{"formula": "monoclinic HfO₂", "case": "lutetium-for-hafnium substitution, net charge +1, spin quantum number 1, approx. C1 local symmetry", "xc": "HSE", "remark": "a lower, rearranged state exists", "spin population summed over all Hf atoms [electrons]": -0.07, "spin population summed over all Lu atoms [electrons]": 0.00, "spin population summed over all O atoms [electrons]": 2.07}